Calculated properties

r2SCAN on r2SCAN+rVV10 geometries predicts that a C atom (in a molecule with no bond to the surface; bonded to H and 2 C; one of 4 alike) of intact adsorbed benzotriazole on α-cristobalite SiO2(101) surface with 4.9 single silanol groups per nm² (coverage 0.61 per nm²) has a C Bader charge (ground state) of 0.04 e, a final-state Bader charge of C, including the core-hole charge of -1.21 e, a Bader electrons gained by the adsorbate upon core-hole creation (overestimates the charge transfer) of 0.06 and a max–min spread in initial-state C 1s chemical shifts among like atoms of 0.22 eV.
r2SCAN on r2SCAN+rVV10 geometries gives a C atom (bonded to H, C and N; 1.0 Å above the adsorbate-free surface's top heavy atom) of intact adsorbed imidazole on amorphous Al2O3 with 7.2 OH groups/nm² (coverage 0.90 per nm²) (remark: one small patch, and a learned potential made the glass; the surface is metastable, as it has a lower form) a C Bader charge (ground state) of 0.46 e, a final-state Bader charge of C, including the core-hole charge of -0.76 e and a Bader electrons gained by the adsorbate upon core-hole creation (overestimates the charge transfer) of 0.09.
r2SCAN on r2SCAN+rVV10 geometries gives a C atom (in C8H8O2Ru; bonded to 2 H and 2 C; one of 2 alike) of reacted tricarbonyl(1,3-cyclohexadiene)ruthenium (split into C8H8O2Ru (on W) and CO (on W)) on bare W(110) surface (coverage 0.88 per nm²) (remark: other products may be lower; a charge-transfer final state, so the main line may lie higher) a final-state Bader charge of C, including the core-hole charge of -1.08 e and a Bader electrons gained by the adsorbate upon core-hole creation (overestimates the charge transfer) of 0.80.
r2SCAN on r2SCAN+rVV10 geometries predicts that a C atom (bonded to 3 H and C) of intact adsorbed HexSH on Mo(110), with half a layer of O in threefold hollows (2×1) (coverage 0.89 per nm²) (remark: at best metastable, as a reacted form is lower; the hole is probably overscreened in this small cell) has a final-state Bader charge of C, including the core-hole charge of -1.12 e and a Bader electrons gained by the adsorbate upon core-hole creation (overestimates the charge transfer) of 0.27.
r2SCAN on r2SCAN+rVV10 geometries predicts that a C atom (in CO; bonded to O, and to 3 Ir of the surface) of reacted Mo(CO)6 (split into C5MoO5 (on Ir and O) and CO (on Ir)) on (2×2)-O_fcc/Ir(111) at θ_O = 0.25 (coverage 0.98 per nm²) (remark: other products may be lower) has a C Bader charge (ground state) of 0.79 e, a final-state Bader charge of C, including the core-hole charge of 0.04 e and a Bader electrons gained by the adsorbate upon core-hole creation (overestimates the charge transfer) of 1.19.
r2SCAN on r2SCAN+rVV10 geometries predicts that a C atom (bonded to 3 H and C; one of 2 alike) of intact adsorbed iPrOH on Ru(0001)-(2×2) with 0.25 ML of O in hcp sites (coverage 0.99 per nm²) (remark: the hole is probably overscreened in this small cell) has a final-state Bader charge of C, including the core-hole charge of -1.10 e and a Bader electrons gained by the adsorbate upon core-hole creation (overestimates the charge transfer) of 0.24.
r2SCAN on r2SCAN+rVV10 geometries gives a C atom (in CO2; bonded to 2 O, and to O of the surface) of reacted CO2 (turned into CHO3 (with OH from the slab, on Hf)) on amorphous HfO2 with 6.7 OH groups/nm² (coverage 0.84 per nm²) (remark: one small patch, and a learned potential made the glass; other products may be lower) a C Bader charge (ground state) of 2.33 e.
r2SCAN meta-GGA predicts that the complex formed by Si-site P and H in an interstitial position in 4H-silicon carbide [P63mc] (4H polytype, charge 0, on the Si site with 4 C at 1.89 to 1.90 Å, atom: C with 1 P at 1.84 Å and 3 Si at 1.89 to 1.92 Å, 1.8 Å from the defect) has a net Bader charge on C in the ground state of -2.44 e and a Δq_Bader(C) relative to the pristine bulk of 0.29 e.
r2SCAN on r2SCAN+rVV10 geometries predicts that a C atom (in C2H5; bonded to 3 H and C) of reacted C2H4 (turned into C2H5 (with H from the slab, on Si)) on hydrogen-passivated Si(100)-2×1 surface with a single H on every dimer atom (coverage 0.85 per nm²) (remark: other products may be lower) has a C Bader charge (ground state) of 0.08 e, a final-state Bader charge of C, including the core-hole charge of -1.11 e and a Bader electrons gained by the adsorbate upon core-hole creation (overestimates the charge transfer) of 0.20.
r2SCAN on r2SCAN+rVV10 geometries predicts that a C atom (bonded to H and 2 O, and to N of the surface) of intact adsorbed HCOOH on bare AlN(10-10) (coverage 1.08 per nm²) (remark: at best metastable, as a reacted form is lower) has a C Bader charge (ground state) of 1.38 e, a final-state Bader charge of C, including the core-hole charge of 0.25 e and a Bader electrons gained by the adsorbate upon core-hole creation (overestimates the charge transfer) of 0.64.